First-principles data

Q: What does transition-state theory with Eckart tunneling on PW6B95-D3(BJ)//ωB97X-D3(BJ) give for the gas-phase protolysis AlH(CH3)2 + CH3SH → Al(CH3S)(CH3)2 + H2 (remark: the same calculation in ωB97M-V missed its lab check on rates; overstated, as the saddle lies below the reactants)?
A: The log10 k_HPL at 100 °C (k in cm³/molecule/s) is -13.3, the log10 k_HPL at 200 °C (k in cm³/molecule/s) is -13.5, the log10 k_HPL at 300 °C (k in cm³/molecule/s) is -13.6 and the log10 k_HPL at 400 °C (k in cm³/molecule/s) is -13.6.

Task: estimate the transition-state theory with Eckart tunneling on PW6B95-D3(BJ)//ωB97X-D3(BJ) result for the gas-phase protolysis Si(CH3)3(N(CH3)2) + CH3SH → Si(CH3)2(N(CH3)2)(SCH3) + CH4 (remark: the same calculation in ωB97M-V missed its lab check on rates).
Answer: log10 k_HPL at 100 °C (k in cm³/molecule/s) -42.9, log10 k_HPL at 200 °C (k in cm³/molecule/s) -37.1, log10 k_HPL at 300 °C (k in cm³/molecule/s) -33.3 and log10 k_HPL at 400 °C (k in cm³/molecule/s) -30.6